Simulation summary

| Compound | System | Method | Remark | Quadrupole coupling C_Q of ⁷¹Ga [MHz] | Field-gradient asymmetry η |
|---|---|---|---|---|---|
| InGaZnO4 quenched into the amorphous state at 3 K ps⁻¹ | Ga atom (bonded to 4 O; 3.18 Å from the defect) at an O vacancy holding one H (charge -1; as H on metal; the missing O was bonded to 1 In, 1 Ga and 2 Zn; nearest metals Ga at 1.7 Å, Zn at 1.9 Å, In at 2.4 Å, Zn at 2.5 Å and Ga at 3.5 Å) | DFT (r2SCAN) | such values missed their lab check; a learned potential made the glass; it may ionize in a larger cell; metals trap two of the electrons, and in HSE06 such forms are almost never as stable as charge +1 | 13.8 | 0.29 |